HSE06 (partly with r2SCAN force constants) + T-matrix and Boltzmann transport run on corundum (aluminum oxide), magnesium interstitial defect, N_defect = 1e20 cm^-3, charge state +2, free-carrier scattering omitted (remark: the same calculation in r2SCAN missed its lab check on dopants that give free carriers; the defect's scattering is probably a little low) finished: average defect scattering rate of 2 THz phonons from the force-constant difference alone = 0.73 ns⁻¹, average defect scattering rate of 3 THz phonons from the force-constant difference alone = 3.8 ns⁻¹, average defect scattering rate of 4 THz phonons from the force-constant difference alone = 13 ns⁻¹, average defect scattering rate of 6 THz phonons from the force-constant difference alone = 110 ns⁻¹, average defect scattering rate of 8 THz phonons from the force-constant difference alone = 180 ns⁻¹, average defect scattering rate of 12 THz phonons from the force-constant difference alone = 190 ns⁻¹
HSE06 (partly with r2SCAN force constants) + T-matrix and Boltzmann transport run on rutile germania (P4₂/mnm), phosphorus replacing germanium, N_defect = 1e20 cm^-3, charge state +1, free-carrier scattering omitted (remark: the same calculation in r2SCAN missed its lab check on dopants that give free carriers; the defect's scattering is probably a little low) finished: average defect scattering rate of 1.5 THz phonons from the force-constant difference alone = 0.11 ns⁻¹, average defect scattering rate of 2 THz phonons from the force-constant difference alone = 0.35 ns⁻¹, average defect scattering rate of 3 THz phonons from the force-constant difference alone = 2.3 ns⁻¹, average defect scattering rate of 4 THz phonons from the force-constant difference alone = 11 ns⁻¹, average defect scattering rate of 6 THz phonons from the force-constant difference alone = 56 ns⁻¹, average defect scattering rate of 8 THz phonons from the force-constant difference alone = 62 ns⁻¹
HSE06 (partly with r2SCAN force constants) + T-matrix and Boltzmann transport run on gallium(III) nitride, oxygen interstitial defect, with 1 × 10²⁰ cm⁻³ of charge-neutral defects (remark: the same calculation in r2SCAN missed its lab check) finished: average defect scattering rate of 1 THz phonons from the force-constant difference alone = 0.78 ns⁻¹, average defect scattering rate of 1.5 THz phonons from the force-constant difference alone = 5.7 ns⁻¹, average defect scattering rate of 2 THz phonons from the force-constant difference alone = 33 ns⁻¹, average defect scattering rate of 3 THz phonons from the force-constant difference alone = 94 ns⁻¹, average defect scattering rate of 4 THz phonons from the force-constant difference alone = 50 ns⁻¹, average defect scattering rate of 6 THz phonons from the force-constant difference alone = 33 ns⁻¹
HSE06 (partly with r2SCAN force constants) + T-matrix and Boltzmann transport run on indium gallium zinc oxide (R3m), tin replacing zinc, ordered host, 1×10²⁰ defects per cm³ in charge state +2, excluding free-carrier scattering (remark: the same calculation in r2SCAN missed its lab check on dopants that give free carriers; the defect's scattering is probably a little low; the real, disordered material conducts heat much less well) finished: average defect scattering rate of 0.5 THz phonons from the force-constant difference alone = 0.012 ns⁻¹, average defect scattering rate of 1 THz phonons from the force-constant difference alone = 0.18 ns⁻¹, average defect scattering rate of 1.5 THz phonons from the force-constant difference alone = 1.1 ns⁻¹, average defect scattering rate of 2 THz phonons from the force-constant difference alone = 6.8 ns⁻¹, average defect scattering rate of 3 THz phonons from the force-constant difference alone = 39 ns⁻¹, average defect scattering rate of 4 THz phonons from the force-constant difference alone = 30 ns⁻¹
r2SCAN + T-matrix and Boltzmann transport run on indium(III) phosphide, rhenium replacing indium, with 1 × 10²⁰ cm⁻³ of charge-neutral defects (remark: this method missed its lab check) finished: average defect scattering rate of 0.5 THz phonons from the force-constant difference alone = 0.0095 ns⁻¹, average defect scattering rate of 1 THz phonons from the force-constant difference alone = 0.35 ns⁻¹, average defect scattering rate of 1.5 THz phonons from the force-constant difference alone = 8.9 ns⁻¹, average defect scattering rate of 2 THz phonons from the force-constant difference alone = 40 ns⁻¹, average defect scattering rate of 3 THz phonons from the force-constant difference alone = 72 ns⁻¹
HSE06 (partly with r2SCAN force constants) + T-matrix and Boltzmann transport run on boron nitride (F4̄3m), antimony replacing boron, charge state +1, 1 unpaired electron, free-carrier scattering neglected, defect concentration 1 × 10²⁰ cm⁻³ (remark: the same calculation in r2SCAN missed its lab check on dopants that give free carriers; the defect's scattering is probably a little low; leaves out scattering by the defect's spin or reorientation; from a small supercell, whose images affect the defect strongly) finished: average defect scattering rate of 3 THz phonons from the force-constant difference alone = 0.35 ns⁻¹, average defect scattering rate of 4 THz phonons from the force-constant difference alone = 1.2 ns⁻¹, average defect scattering rate of 6 THz phonons from the force-constant difference alone = 7.9 ns⁻¹, average defect scattering rate of 8 THz phonons from the force-constant difference alone = 38 ns⁻¹, average defect scattering rate of 12 THz phonons from the force-constant difference alone = 210 ns⁻¹, average defect scattering rate of 16 THz phonons from the force-constant difference alone = 150 ns⁻¹
HSE06 (partly with r2SCAN force constants) + T-matrix and Boltzmann transport run on zincblende Ge₀.₅Si₀.₅, selenium replacing germanium, ordered host, 1×10²⁰ defects per cm³ in charge state +2, excluding free-carrier scattering (remark: the same calculation in r2SCAN missed its lab check on dopants that give free carriers; from a small supercell, whose images affect the defect strongly; the real, disordered material conducts heat much less well) finished: average defect scattering rate of 0.5 THz phonons from the force-constant difference alone = 0.0038 ns⁻¹, average defect scattering rate of 1 THz phonons from the force-constant difference alone = 0.062 ns⁻¹, average defect scattering rate of 1.5 THz phonons from the force-constant difference alone = 0.33 ns⁻¹, average defect scattering rate of 2 THz phonons from the force-constant difference alone = 1.2 ns⁻¹, average defect scattering rate of 3 THz phonons from the force-constant difference alone = 15 ns⁻¹, average defect scattering rate of 4 THz phonons from the force-constant difference alone = 12 ns⁻¹
r2SCAN + T-matrix and Boltzmann transport run on zinc-blende GaAs (F-43m), Re on Ga's site, neutral, 1e20 defects/cm³ (remark: this method missed its lab check) finished: average defect scattering rate of 0.5 THz phonons from the force-constant difference alone = 0.0036 ns⁻¹, average defect scattering rate of 1 THz phonons from the force-constant difference alone = 0.062 ns⁻¹, average defect scattering rate of 1.5 THz phonons from the force-constant difference alone = 0.76 ns⁻¹, average defect scattering rate of 2 THz phonons from the force-constant difference alone = 7.3 ns⁻¹, average defect scattering rate of 3 THz phonons from the force-constant difference alone = 18 ns⁻¹, average defect scattering rate of 4 THz phonons from the force-constant difference alone = 2.9 ns⁻¹
PBEsol (partly with r2SCAN force constants) + T-matrix and Boltzmann transport run on indium(III) arsenide, fluorine replacing arsenic, q = +2, F relaxed off-site, no electron–phonon scattering, defect density 1e20 cm⁻³ (remark: the same calculation in r2SCAN missed its lab check on dopants that give free carriers; the defect's scattering is probably a little low; the host's gap nearly or wholly closes in this functional; rough, as a distortion around the defect is nearly unstable) finished: average defect scattering rate of 0.5 THz phonons from the force-constant difference alone = 1.6 ns⁻¹, average defect scattering rate of 1 THz phonons from the force-constant difference alone = 94 ns⁻¹, average defect scattering rate of 1.5 THz phonons from the force-constant difference alone = 73 ns⁻¹, average defect scattering rate of 2 THz phonons from the force-constant difference alone = 78 ns⁻¹
PBEsol (partly with r2SCAN force constants) + T-matrix and Boltzmann transport run on cubic boron arsenide (F4̄3m), zinc replacing boron, N_defect = 1e20 cm^-3, charge state -1, free-carrier scattering omitted (remark: the same calculation in r2SCAN missed its lab check on dopants that give free carriers) finished: average defect scattering rate of 1.5 THz phonons from the force-constant difference alone = 0.17 ns⁻¹, average defect scattering rate of 2 THz phonons from the force-constant difference alone = 0.61 ns⁻¹, average defect scattering rate of 3 THz phonons from the force-constant difference alone = 5.4 ns⁻¹, average defect scattering rate of 4 THz phonons from the force-constant difference alone = 82 ns⁻¹, average defect scattering rate of 6 THz phonons from the force-constant difference alone = 45 ns⁻¹, average defect scattering rate of 8 THz phonons from the force-constant difference alone = 26 ns⁻¹
PBEsol (partly with r2SCAN force constants) + T-matrix and Boltzmann transport run on zinc-blende GaP (F-43m), As on Ga's site, neutral, 1e20 defects/cm³ (remark: the same calculation in r2SCAN missed its lab check; from a small supercell, whose images affect the defect strongly; the force constants are rough) finished: average defect scattering rate of 0.5 THz phonons from the force-constant difference alone = 0.22 ns⁻¹, average defect scattering rate of 1 THz phonons from the force-constant difference alone = 5.1 ns⁻¹, average defect scattering rate of 1.5 THz phonons from the force-constant difference alone = 67 ns⁻¹, average defect scattering rate of 2 THz phonons from the force-constant difference alone = 240 ns⁻¹, average defect scattering rate of 3 THz phonons from the force-constant difference alone = 49 ns⁻¹
r2SCAN + T-matrix and Boltzmann transport run on aluminum arsenide, oxygen interstitial defect, with 1 × 10²⁰ cm⁻³ of charge-neutral defects (remark: this method missed its lab check; rough, as an atom is too loosely held to be harmonic) finished: average defect scattering rate of 0.5 THz phonons from the force-constant difference alone = 0.022 ns⁻¹, average defect scattering rate of 1 THz phonons from the force-constant difference alone = 8.8 ns⁻¹, average defect scattering rate of 1.5 THz phonons from the force-constant difference alone = 3.3 ns⁻¹, average defect scattering rate of 2 THz phonons from the force-constant difference alone = 19 ns⁻¹, average defect scattering rate of 3 THz phonons from the force-constant difference alone = 49 ns⁻¹, average defect scattering rate of 4 THz phonons from the force-constant difference alone = 33 ns⁻¹
HSE06 (partly with r2SCAN force constants) + T-matrix and Boltzmann transport run on baddeleyite-type hafnia, scandium replacing hafnium, N_defect = 1e20 cm^-3, charge state -1, free-carrier scattering omitted (remark: the same calculation in r2SCAN missed its lab check on dopants that give free carriers; the defect's scattering is probably a little low; the host's anharmonic force constants fit less well than usual) finished: average defect scattering rate of 1.5 THz phonons from the force-constant difference alone = 0.31 ns⁻¹, average defect scattering rate of 2 THz phonons from the force-constant difference alone = 1.2 ns⁻¹, average defect scattering rate of 3 THz phonons from the force-constant difference alone = 11 ns⁻¹, average defect scattering rate of 4 THz phonons from the force-constant difference alone = 20 ns⁻¹, average defect scattering rate of 6 THz phonons from the force-constant difference alone = 30 ns⁻¹, average defect scattering rate of 8 THz phonons from the force-constant difference alone = 20 ns⁻¹
PBEsol (partly with r2SCAN force constants) + T-matrix and Boltzmann transport run on diamond cubic Si (Fd-3m), interstitial Mo, neutral, 1e20 defects/cm³ (remark: the same calculation in r2SCAN missed its lab check; from a small supercell, whose images affect the defect strongly) finished: average defect scattering rate of 1 THz phonons from the force-constant difference alone = 0.029 ns⁻¹, average defect scattering rate of 1.5 THz phonons from the force-constant difference alone = 0.20 ns⁻¹, average defect scattering rate of 2 THz phonons from the force-constant difference alone = 1.0 ns⁻¹, average defect scattering rate of 3 THz phonons from the force-constant difference alone = 86 ns⁻¹, average defect scattering rate of 4 THz phonons from the force-constant difference alone = 130 ns⁻¹, average defect scattering rate of 6 THz phonons from the force-constant difference alone = 160 ns⁻¹
r2SCAN + T-matrix and Boltzmann transport run on diamond (carbon), aluminum interstitial defect, charge state +2, 1 unpaired electron, free-carrier scattering neglected, defect concentration 1 × 10²⁰ cm⁻³ (remark: this method missed its lab check on dopants that give free carriers; leaves out scattering by the defect's spin or reorientation) finished: average defect scattering rate of 4 THz phonons from the force-constant difference alone = 0.71 ns⁻¹, average defect scattering rate of 6 THz phonons from the force-constant difference alone = 4.2 ns⁻¹, average defect scattering rate of 8 THz phonons from the force-constant difference alone = 16 ns⁻¹, average defect scattering rate of 12 THz phonons from the force-constant difference alone = 120 ns⁻¹, average defect scattering rate of 16 THz phonons from the force-constant difference alone = 220 ns⁻¹, average defect scattering rate of 24 THz phonons from the force-constant difference alone = 220 ns⁻¹
HSE06 (partly with r2SCAN force constants) + T-matrix and Boltzmann transport run on aluminum nitride, silver replacing aluminum, N_defect = 1e20 cm^-3, charge state -2, free-carrier scattering omitted (remark: the same calculation in r2SCAN missed its lab check on dopants that give free carriers; the defect's scattering is probably a little low; from a small supercell, whose images affect the defect strongly) finished: average defect scattering rate of 2 THz phonons from the force-constant difference alone = 0.52 ns⁻¹, average defect scattering rate of 3 THz phonons from the force-constant difference alone = 3.4 ns⁻¹, average defect scattering rate of 4 THz phonons from the force-constant difference alone = 34 ns⁻¹, average defect scattering rate of 6 THz phonons from the force-constant difference alone = 110 ns⁻¹, average defect scattering rate of 8 THz phonons from the force-constant difference alone = 140 ns⁻¹, average defect scattering rate of 12 THz phonons from the force-constant difference alone = 140 ns⁻¹